Simulation summary

Formula	Case	Method	Remark	Net spin on the atom (in its Voronoi cell) [electrons]	Net s spin on the atom (in its PAW sphere) [electrons]	Net p spin on the atom (in its PAW sphere) [electrons]	Net d spin on the atom (in its PAW sphere) [electrons]
diamond cubic Si	Ge(Si)–Si(i) complex, charge +1, spin 1/2, about Cs symmetry, nucleus: Si with 3 Si at 2.37 to 2.39 Å and 1 Ge at 2.42 Å, 2.8 Å from the atom with the most spin	hybrid DFT (HSE06)	this charge is never the stable one	0.013	0.009	-0.001	0.001